Simulation summary

Task: estimate the PET-OMAD-S (machine-learned potential) result for Ba2HfPbO6 in P4/mmm (-0.75% biaxial strain in the (001) plane).
Answer: mean atomic volume 14.9 A^3/atom

Q: What does optB88-vdW give for V3PdZn8 in #123 (remark: not the ground state; doubtful: it includes the strain energy of another functional's geometry)?
A: The ΔEf is -0.11 eV atom⁻¹.

Q: What does DFT-PBE give for La2ScFeO6 in #148 (at 20 GPa)?
A: The calculated Eg is 0.00 eV.

Task: estimate the DFT-PBE result for Sn2AuIn in #225 (remark: doubtful).
Answer: density of states within about 0.2 eV of the Fermi energy 0.412 states/eV per atom and mean Fermi speed 7.727 10⁵ m/s

Task: estimate the MACE-MPA-0 (machine-learned potential) result for ordered PdGe0.5Si0.5 in #26 (remark: without LO-TO splitting).
Answer: maximum zone-center phonon frequency (no LO-TO splitting) 298 1/cm

Q: What does GFN1-xTB (tight binding) give for ZrV4N5 in #71 (remark: doubtful: it relaxed to a cell whose proportions differ from the given one's by over 8%)?
A: The lowest optical phonon frequency at Γ (imaginary shown as negative) is -60.54 1/cm.

Q: What does rVV10 give for Ge2Sb2Te5 in Cm (remark: doubtful: it includes the strain energy of another functional's geometry)?
A: The ΔEf is -0.05 eV atom⁻¹.
In the lab, Ge2Sb2Te5 (layered tetradymite-like, P-3m1) shows a formation enthalpy of -96.16 kJ/mol (298 K, silver-saturated, extrapolated from 455-505 K, EMF of galvanic cells).

Task: estimate the DFT-PBE result for Cr2MoN3 in #189 (P-62m order with 42% unlike pairs) (remark: doubtful).
Answer: density of states within about 0.4 eV of the Fermi energy 0.685 states/eV per atom, DOS spin polarization near EF 11.18 %, largest local spin magnetic moment μ_spin 0.967 μB and ΔE relative to the P-62m ordered structure (50% unlike pairs) -0.334 meV atom⁻¹

Q: What does DFT-PBEsol give for W2MoO9 in #65 (-1% biaxial strain in the (001) plane)?
A: The mean atomic volume is 14.7 A^3/atom.

Task: estimate the DFT-r2SCAN result for ZrTa in Cmmm.
Answer: mean atomic volume 20.1 A^3/atom

Task: estimate the DFT-PBE result for ScTaO4 in Cmmm (-1.2% biaxial strain in the (001) plane) (remark: without LO-TO splitting).
Answer: maximum zone-center phonon frequency (no LO-TO splitting) 814 1/cm

Task: estimate the DFT-r2SCAN result for CdHgSeTe in #156.
Answer: cell parameter a 4.508 Å, cell length c 7.368 Å, ρ_calc 6.652 g/cc, mean nearest-neighbour (NN) spacing 2.713 Å, shortest center-to-vertex distance in the Cd coordination polyhedron 2.657 Å and longest Cd bond length in the first coordination shell 2.804 Å

Task: estimate the revPBE result for VAlO3 in #155 (+2% uniaxial strain along [11-20]).
Answer: net magnetization 0.40 μB/atom

Q: What does DFT-PBEsol give for Al4As3P in P-43m?
A: The harmonic average of the effective mass of holes over crystal directions is 0.256 m₀, the Voigt–Reuss–Hill shear modulus is 40.82 GPa, the polycrystalline Young's modulus (Hill) is 103.8 GPa, the elastic constant C11 is 112.7 GPa and the elastic constant C12 is 57.36 GPa.

Q: What does r²SCAN+rVV10 give for ordered WSe1.5S0.5 in #8 (+3% biaxial strain in the (100) plane)?
A: The mean atomic volume is 20.9 A^3/atom.

Q: What does LAK give for Nb2RhCoAl4 in R-3m (at 12 GPa)?
A: The largest local spin magnetic moment μ_spin is 1.730 μB.